First-principles data

Within HSE06 hybrid DFT, Mg on C's site next to a vacancy of C in C (Fd-3m) (charge -3, spin 1/2, about Ci symmetry) is found to have a total spin-up minus spin-down population of the C atoms of 0.98 electrons and a total spin-up minus spin-down population of the Mg atoms of 0.03 electrons.
The La_Hf–Hᵢ center in ordered Hf₀.₅Zr₀.₅O₂ (Pc) (polar orthorhombic phase, Hf and Zr in alternate (001) planes, charge 0, atom: O with 2 Zr at 2.13 to 2.23 Å, 1 Hf at 2.17 Å and 1 La at 2.45 Å, 2.4 Å from the defect) was studied in r2SCAN meta-GGA, where its ground-state q_Bader(O) equals -1.35 e and its change in O Bader charge relative to the perfect crystal equals -0.01 e.
Within ωB97M-V/C-PCM//B3LYP-D4, Ge–Ge bond cleavage by water in the Ge cluster model Ge(OH)F₂-GeH₃ in the aqueous phase (associative route in pure H₂O, 3 explicit waters in addition to the reactants) (remark: this method missed its lab check; the change with temperature is unreliable; ωB97M-V's barriers for Ge and SiGe are far above those from measured etch rates) is found to have a log₁₀(k_TST/s⁻¹) per bond (pure H₂O, 80 °C) of -16.0 and a log₁₀(k_TST/s⁻¹) per bond (pure H₂O, 160 °C) of -12.3.
gaseous AlH(SMe) (name: hydrido(methanethiolato)aluminium) was studied in binary-encounter-Bethe (BEB) theory on Hartree-Fock orbitals with an ωB97M-V threshold (remark: this method missed its lab check), where its maximum of the total ionization cross section σ_ion(E) for electron collisions equals 10.7 Å².
A free-standing (101) nanofilm (thickness 0.39 nm) of Ta₂Si (I4/mcm) (6-atomic-layer slab, Ta-terminated on both sides, unrelaxed spacing of 0.34 Å to the subsurface Si layer) was studied in r2SCAN meta-GGA (remark: this method missed its lab check on elements' work functions), where its workfunction ϕ equals 4.15 eV.
Cd_Ga in β-Ga₂O₃ (C2/m) (Ga sublattice position coordinated by 6 O atoms, mean separation 2.00 Å, total spin magnetization 2 μB (charge state +1), 1 μB (charge state 0)) was studied in DD-r²SCAN (remark: such barriers missed their lab check, and real ones can be far lower), where its Marcus electron-capture barrier, q = +1 equals 2.24 eV.
Within r2SCAN meta-GGA, the Ge_Si–Mg_Si center in low quartz (SiO₂) (charge-state-specific ground-state geometry) (remark: not checked against measurements) is found to have a V_rel (q = -1, E_F = VBM) of 17.5 Å³ and a ΔV_rel (q = -1, E_F = E_C) of 2.6 Å³.
cleavage of the ring SiH(OH)(SiH₂)₅ at its SiH(OH)-SiH₂ Si-Si bond by OH⁻ in water, as a cluster model for amorphous silicon (microsolvated by 3 extra waters, 1 mol/L etchant, associative route) was studied in ωB97M-V/SMD//B3LYP-D4 (remark: this method missed its lab check), where its Gibbs free energy barrier at 25 °C (largest rise from the reactants or any preceding minimum) equals 54.0 kJ/mol, its lg(k/s⁻¹) per bond from Eyring theory at 25 °C and c(etchant) = 1 mol/L equals 3.3 and its log k_2 (Eyring, per bond, k_2 in M⁻¹ s⁻¹, 25 °C, infinite dilution) equals 6.1.
Within CCSD(T)//ωB97X-D3(BJ), the gas-phase dissociative electron attachment e⁻ + HfCl2(OMe)2 → HfCl(OMe)2 + Cl⁻ (remark: not checked against measurements) is found to have a thermochemical threshold E_th(0 K) of 1.80 eV.
Within HSE06 on r²SCAN geometries, an O atom (of a hydroxyl; neighbours Ga at 1.91 Å (which has 6 O), Ga at 2.13 Å (4 O), Ga at 2.18 Å (5 O); H at 0.978 Å; 0.98 Å from the defect) at interstitial H (charge -1; as a hydroxyl; nearest metals Ga at 2.2 Å, Ga at 2.3 Å, Ga at 2.3 Å, Ga at 2.6 Å and Ga at 2.7 Å) in amorphous In-Ga-O with In:Ga = 1:5 (remark: such values missed their lab check; a learned potential made the glass; metals trap two of the electrons, and in HSE06 such forms are almost never as stable as charge +1; includes a lasting rearrangement of the glass; the sign means little, as η is near 1) is found to have an electric quadrupole coupling constant C_Q of the O-17 nucleus of -4.59 MHz and a quadrupolar asymmetry parameter η_Q of 0.91.
A surface Ti atom (bonded to 8 Si, and to F of the adsorbate; 0.2 Å above the adsorbate-free surface's top heavy atom) beside reacted CF (split into C (on Si and Ti) and F (on Ti)) on bare C54-phase TiSi₂(001) (adsorbed at an areal density of 0.64/nm²) was studied in r²SCAN on r²SCAN+rVV10 geometries (remark: the thin slab distorts; the surface is metastable, as it has a lower form; other products may be lower), where its Bader atomic charge q(Ti) in the electronic ground state equals 1.51 e and its Bader charge on core-ionised Ti, counting the hole's positive charge equals 1.09 e.
Feᵢ in GaN (spin magnetic moments of 5 and 4 μB in charge states +3 and +2, respectively) was studied in HSE06 hybrid DFT (remark: such barriers missed their lab check, and real ones can be far lower), where its classical hole-capture energy barrier from the crossing of the configuration-coordinate curves, initial charge +2 equals 0.06 eV and its activation barrier for capture of a hole at charge +2, Marcus model equals 0.06 eV.
The reaction Ga(C2H5)3(g) → Ga(C2H5)2* + C2H5* (dissociative adsorption; Ga(C2H5)2 goes to the P atom and C2H5 to the In atom) at two bonded surface atoms (bare In and bare P) on clean InP(110) (1.47 nm² cell) was studied in HSE06-D3(BJ)//r²SCAN+rVV10 (remark: r2SCAN+rVV10 missed its lab check on barriers; a higher saddle may lie on the way), where its activation energy from the adsorbed state equals 0.41 eV, its E_TS relative to the separated reactants equals -1.28 eV and its activation barrier for the reverse reaction equals 0.43 eV.
Within r²SCAN+rVV10, an orthorhombic (Pca2_1) Hf₀.₅Zr₀.₅O₂(001) ferroelectric capacitor with N-terminated TiN(111) electrodes at zero bias (8 cation planes thick, ordered alloy, rock-salt TiN strained to fit the film, abrupt single-domain model, polarization counted from cubic fluorite, with 1/2 H added for each outermost cation at its top interface, polarized toward the top interface, planes counted from the interface that the polarization points away from) (remark: not checked against measurements; an electrode reconstructed) is found to have a g(E_F) for cation layer 7 of 0.0011 per eV per cation and a g(E_F) for cation layer 8 of 0.019 per eV per cation.
La/H co-substituted polar orthorhombic Hf₀.₅Zr₀.₅O₂, La at 6.25% of the cation sublattice and H at 3.12% of the anion sublattice (stress-free, Hf₁₅Zr₁₅La₂O₆₂H₂ SQS supercell, one configuration) was studied in DFT (PBEsol) (remark: not checked against measurements), where its mean optical dielectric constant equals 5.33.
Within r²SCAN-D4//ωB97X-D3(BJ), Ru(tmm)(CO)₂ + SiHCl₃ → RuH(SiCl₃)(tmm)(CO)₂ (oxidative addition, gas phase) (tmm: trimethylenemethane) (remark: the same calculation in ωB97M-V missed its lab check on transition metals' reaction enthalpies; a species has a lower, rearranged form; the bond is only partly broken in the product) is found to have a ΔH_rxn at 298 K of -123.5 kJ/mol.